Calculated properties

| Compound | Symmetry | System | Functional | Result |
|---|---|---|---|---|
| LuO₃ | #63 | (001)-plane biaxial strain: +2%, cell clamped out of plane | r2SCAN | mean distance to the nearest neighbour 1.763 Å; shortest distance from Lu to its first shell of neighbours 2.198 Å; longest distance from Lu to its first shell of neighbours 2.199 Å |
| ordered Mg₀.₅Hg₀.₅S | #166 | (0001)-plane biaxial strain: +1%, cell clamped out of plane | r2SCAN | mean distance to the nearest neighbour 2.395 Å; shortest distance from Mg to its first shell of neighbours 2.625 Å; longest distance from Mg to its first shell of neighbours 2.625 Å |
| Ga₂Si₂S₃O₃ | #1 | in the unit cell of Al₂Si₂S₃O₃ | r2SCAN | mean distance to the nearest neighbour 1.857 Å; mean distance from the Ga site to its 3 nearest neighbours 2.012 Å |
| scheelite-type lutetium vanadate | #88 | (110)-plane biaxial strain: +1%, cell clamped out of plane | r2SCAN | mean distance to the nearest neighbour 1.824 Å; shortest distance from V to its first shell of neighbours 1.726 Å; longest distance from V to its first shell of neighbours 1.730 Å |
| molybdenum diphosphide | #12 | in the unit cell of NbP₂ | r2SCAN | mean distance to the nearest neighbour 2.467 Å; mean distance from the Mo site to its 8 nearest neighbours 2.594 Å |
| Ta₂CB | #164 | in the unit cell of Ta₂CN | PBEsol | mean distance to the nearest neighbour 2.223 Å; mean distance from the B site to its 6 nearest neighbours 2.274 Å |
| titanium orthosilicate | #20 | in the unit cell of SnSiO₄ | r2SCAN | mean distance to the nearest neighbour 1.651 Å; mean distance from the Ti site to its 4 nearest neighbours 1.804 Å |
| BaTaO₃ | #221 | in the unit cell of BaScO₃ | r2SCAN | mean distance to the nearest neighbour 2.261 Å; mean distance from the Ta site to its 6 nearest neighbours 2.088 Å |
| Cd₄SnSiO₈ | #82 | in the unit cell of Zn₄SnSiO₈ | r2SCAN | mean distance to the nearest neighbour 1.888 Å; mean distance from the Cd site to its 4 nearest neighbours 2.156 Å |
| InAl3PSb3 | R3m | -3% uniaxial strain along [11-20], other dimensions held | HSE06 | mean distance to the nearest neighbour 2.548 Å; shortest distance from P to its first shell of neighbours 2.354 Å; longest distance from P to its first shell of neighbours 2.597 Å |
| In3Al3Sb2As4 | P3m1 | -3% biaxial strain in the (11-20) plane, other dimensions held | HSE06 | mean distance to the nearest neighbour 2.514 Å; shortest distance from Al to its first shell of neighbours 2.402 Å; longest distance from Al to its first shell of neighbours 2.602 Å |
| CuAl₇ | #47 | in the unit cell of AgAl₇ | r2SCAN | mean distance to the nearest neighbour 2.766 Å; mean distance from the Cu site to its 12 nearest neighbours 2.793 Å |